Q: What does harmonic transition-state theory on RPBE//rev-vdW-DF2 give for the reaction Al(C2H5)2(EtCp)* → Al(C2H5)2* + (EtCp)* on Al-terminated Ni2Al3(10-11) (remark: an adsorbate's ring lies on the surface, and has nearly left its metal)?
A: The log10 of the forward rate constant in s⁻¹ (200 °C) is 12.9, the log10 of the forward rate constant in s⁻¹ (300 °C) is 12.9 and the log10 of the forward rate constant in s⁻¹ (400 °C) is 12.9.

Q: What does HSE06-D3(BJ)//r²SCAN+rVV10 give for the reaction B-O-H* + Sn(NMe2)4 → B-O-Sn(NMe2)3* + HNMe2 (next cycle's ligand exchange; following O-H* + BCl3 → O-BCl2* + HCl and then O-BCl2* + H2O → O-BCl(OH)* + HCl and then O-BCl(OH)* + H2O → O-B(OH)2* + HCl; the grafted B is bonded to one O of the surface) on OH-terminated α-cristobalite SiO2(101) with 4.9 OH nm⁻² as single silanols (lateral cell size 1.63 nm²)?
A: The lowest unoccupied level of the slab (after the step, with any gaseous product gone, relative to vacuum) is -1.38 eV.

Q: What does rev-vdW-DF2 give for the CHC–MoSi2(110) adsorption system (tetragonal substrate, molybdenum/silicon surface termination)?
A: The net Bader charge on the adsorbate is -1.71 e, the work function change on adsorption (one adsorbate per 1.25 nm²) is -0.01 eV and the highest harmonic wavenumber of the adsorbate is 2953 cm-1.

Task: estimate the r²SCAN result for an additional O atom in a-Hf41Si11N48 (in one cell, at the highest saddle of the easiest endless path, with nearby atoms Si 1.69, Si 1.73, Hf 2.34 Å away) (remark: a learned potential made the glass; no mode is imaginary here, as the unstable one also moves the host).
Answer: vibrational frequency of O in the fixed host (lowest of three modes) 93 cm⁻¹, vibrational frequency of O in the fixed host (middle of three modes) 440 cm⁻¹ and vibrational frequency of O in the fixed host (highest of three modes) 704 cm⁻¹